DFT results

## CuAu2SbSe4 in I-4, No. 82
LDA results
remark: doubtful: it includes the strain energy of another functional's geometry
ΔE_mix vs. I-42m Cu3SbSe4 and I-42m Au3SbSe4: 2.185 meV/atom